With r2SCAN, we obtain for vacancy-mediated Sc diffusion in Ta2C (P-3m1) (on the Ta sublattice, in a pair with one Ta vacancy) a m_Sc at the TS of 0 μ_B, a relaxation volume at the saddle point of -0.6 Å3, a nearest scandium-carbon distance at the transition state of 2.22 Å and a nearest scandium-tantalum distance at the transition state of 2.79 Å.
Calculations on the reaction Rh(CH2CHCH2)(CO)2* → Rh(CH2CCH2)(CO)2* + H* on Si-terminated MnP-type RhSi(011) (axes b < a < c) precovered with 12.6 H per nm² (simulation cell of 1.58 nm² in the surface plane) with RPBE//rev-vdW-DF2 (remark: the layer rearranges into a higher form than its reference, and a lower one may exist; the barrier may be too low, as DFT didn't follow the whole path; the reactant is unbound in this method, so this means little) yield an ETS − EIS, with the adsorbed reactant as initial state of 1.86 eV.
With PBEsol on HSE06 geometries, we obtain for the complex formed by O-site C and Hf-site Mg in HfO2 (Pca21) (charge +1, spin 1/2, on the O site with 3 Hf at a mean 2.10 Å, about C1 symmetry, nucleus: C with 2 O at 1.39 to 1.41 Å, 1 Mg at 2.22 Å and 1 Hf at 2.26 Å, part of the defect and with the most spin) (remark: the electron may be partly the host's own) a ¹³C Fermi contact term a of 45.9 MHz, a dipolar part of the ¹³C hyperfine interaction, (A∥ − A_iso)/2 of 53.6 MHz and a Voronoi atomic spin population ρ of 0.506 electrons.
With RPBE//r²SCAN+rVV10, we obtain for the reaction Y-O-H* + LaCp3 → Y-O-La(C5H5)2* + CpH (next cycle's ligand exchange; following O-H* + YCp3 → O-Y(C5H5)2* + CpH and then O-Y(C5H5)2* + H2O → O-Y(C5H5)(OH)* + CpH and then O-Y(C5H5)(OH)* + H2O → O-Y(OH)2* + CpH; the grafted Y is bonded to three O and one OH of the surface) on α-cristobalite SiO2(101) at a hydroxyl coverage of 4.9 nm⁻² (one OH per silanol Si) (periodic cell with a 1.63 nm² cross section) (remark: not checked against measurements; a surface group had already gained or lost an atom, unlike in the equation; the starting fragment isn't quite the equation's) an adsorption energy prior to reaction (negative values indicate binding) of -0.45 eV, a net energy change from isolated reactants to isolated products of 0.29 eV, an energy of the separated products relative to the separated reactants for the best site identified of -0.40 eV, an E(adsorbed products before desorption) − E(separated reactants) of 0.22 eV and a ΔE for desorption of the volatile product of 0.07 eV.
With r2SCAN, we obtain for an O atom (bonded to 2 In and 1 Ga; 3.04 Å from the defect) at two interstitial H from a split H2 (charge 0; as one H on metal and a hydroxyl; the metals nearest to either H are In at 1.8 Å, Ga at 2.3 Å, In at 2.7 Å, In at 2.7 Å and In at 2.8 Å) in amorphous In-Ga-O with In:Ga = 1:1 (remark: such values missed their lab check; a learned potential made the glass) a C_Q(¹⁷O) of 5.22 MHz and a η (EFG) of 0.24.
Calculations on a vacancy of O next to interstitial H in HfSiO4 (I41/amd) (charge -2, C1 symmetry) with HSE06 at r²SCAN's lattice yield a length of the shortest H–Hf bond at the defect center in a supercell of 96 lattice sites with single-k-point sampling of 1.845 Å.
Calculations on the aqueous cleavage of the Si-H bond of SiH(OH)2-H by F⁻ (3 further explicit waters, etchant at 1 mol/L, associative path) with B3LYP-D4/C-PCM (remark: this method missed its lab check) yield a free energy difference at 25 °C between the two points that fix the ωB97M-V barrier (upper minus lower) of 92.2 kJ/mol.
Calculations on near-interfacial oxygen vacancy in the Al2O3/Ge(001) system (6.0 Å into the amorphous Al2O3 from interface 1, the upper (001) face of Ge against Al2O3, total charge +1, reaction: H in the O vacancy → the vacancy + H on a nearby anion) with HSE06 (remark: one path at one site in one model; a route with other bond changes is lower; an end point may not be fully relaxed; more than one step, with one saddle converged; the path dips below its end; not checked against measurements) yield a backward barrier of 0.53 eV.